Calculated properties

Task: estimate the r2SCAN meta-GGA result for orthorhombic CsAgPH (No. 62).
Answer: formation energy -0.31 eV per atom

Task: estimate the HSE06 hybrid DFT result for Bi2(SO3)(SO4)2 (Cc).
Answer: computed band gap 5.13 eV

Task: estimate the r2SCAN meta-GGA result for a (112̄2) slab of hexagonal Hf₂TiMo₃C₆ (No. 193).
Answer: surface energy 2.68 J/m²

Task: estimate the r2SCAN meta-GGA result for CaNi4Sb2 (I4/mcm).
Answer: volume 16.2 Å³ per atom